Simulation summary

GaN(10-10), with one OH on each top Ga and one H on each top N, after adsorbing 4.1 HCl per nm², reaction HCl(g) → HCl(surface, split or whole), 0.99 nm² cell by RPBE//r2SCAN+rVV10 (remark: not checked against measurements; a rebuilt layer, which a real surface needn't reach) -> mean energy of reaction for building up this coverage from zero -0.67 eV, average reaction energy from 2.0 per nm² to this coverage -0.75 eV
initially bare cubic TaN(100), after replacing 7.8 N per nm² by 2 O each, reaction N(surface) + 2 H2O(g) → 2 O(surface) + NH3(g) + 1/2 H2(g), 0.77 nm² cell by rev-vdW-DF2//r2SCAN+rVV10 (remark: not checked against measurements; a rebuilt layer, which a real surface needn't reach; r2SCAN+rVV10's magnetism here may be an artefact; the slab may be too thin; the starting surface has a lower form) -> mean energy of reaction for building up this coverage from zero -2.52 eV, average reaction energy from 5.2 per nm² to this coverage -1.78 eV
I-covered Rh(100) at a coverage of 10.5 I atoms/nm², starting from the clean surface, reaction HI(g) → I(surface) + 1/2 H2(g), 1.15 nm² cell by r2SCAN+rVV10 (remark: this method missed its lab check; a rebuilt layer, which a real surface needn't reach; its electronic state is in doubt; r2SCAN+rVV10's magnetism here may be an artefact) -> mean energy of reaction for building up this coverage from zero -1.76 eV
initially bare Au(100), after adsorbing 3.0 I per nm², reaction I(g) → I(surface), 1.34 nm² cell by rev-vdW-DF2//r2SCAN+rVV10 (remark: r2SCAN+rVV10 missed its lab check) -> mean energy of reaction for building up this coverage from zero -2.40 eV
I-adsorbed Si(111) (θ = 3.9 I/nm², clean starting surface: 2×2 with adatoms and rest atoms), reaction I(g) → I(surface), 1.53 nm² cell by rev-vdW-DF2//r2SCAN+rVV10 (remark: r2SCAN+rVV10 missed its lab check on metals; a rebuilt layer, which a real surface needn't reach) -> mean energy of reaction for building up this coverage from zero -2.97 eV
H-adsorbed wurtzite ZnO(10-10) (4.5 atoms/nm², initially bare), reaction 1/2 H2(g) → H(surface), 1.34 nm² cell by HSE06//r2SCAN+rVV10 (remark: not checked against measurements) -> mean energy of reaction for building up this coverage from zero -0.34 eV, average reaction energy from 1.5 per nm² to this coverage -0.37 eV
initially bare rutile GeO2(110), after replacing 3.7 O per nm² by S, reaction O(surface) + H2S(g) → S(surface) + H2O(g), 1.07 nm² cell by RPBE//r2SCAN+rVV10 (remark: not checked against measurements; a rebuilt layer, which a real surface needn't reach; sensitive to the slab's thickness) -> mean energy of reaction for building up this coverage from zero 0.04 eV, average reaction energy from 2.8 per nm² to this coverage -0.58 eV
fluorinated monoclinic HfO2(001) with a bridging F coverage of 7.6 per nm², in which 1.9 O per nm² have been replaced by 2 F each, reaction O(surface) + F2(g) → 2 F(surface) + 1/2 O2(g), 1.05 nm² cell by rev-vdW-DF2//r2SCAN+rVV10 (remark: not checked against measurements; a rebuilt layer, which a real surface needn't reach; the starting surface has a lower form) -> mean energy of reaction for building up this coverage from zero -4.70 eV
initially bare (110)-oriented rutile SnO2 after replacement of 3.1 × 10¹⁴ O atoms/cm² with 2 Br per atom removed, reaction O(surface) + Br2(g) → 2 Br(surface) + 1/2 O2(g), 1.29 nm² cell by RPBE//r2SCAN+rVV10 (remark: not checked against measurements; sensitive to the slab's thickness) -> mean energy of reaction for building up this coverage from zero 0.29 eV
F-covered Ag(111) at a coverage of 4.6 F atoms/nm², starting from the clean surface, reaction F(g) → F(surface), 0.86 nm² cell by rev-vdW-DF2//r2SCAN+rVV10 (remark: r2SCAN+rVV10 missed its lab check) -> mean energy of reaction for building up this coverage from zero -3.69 eV
O adsorbed at 4.4 per nm² on H-terminated Ge(110) (one H on each top Ge), reaction O(g) → O(surface), 1.36 nm² cell by HSE06//r2SCAN+rVV10 (remark: r2SCAN+rVV10 missed its lab check on metals) -> mean energy of reaction for building up this coverage from zero -5.37 eV
initially adsorbate-free hexagonal La2O3(0001) bearing 0.8 adsorbed HF per nm², reaction HF(g) → HF(surface, split or whole), 1.20 nm² cell by RPBE//r2SCAN+rVV10 (remark: not checked against measurements; a rebuilt layer, which a real surface needn't reach) -> mean energy of reaction for building up this coverage from zero -1.22 eV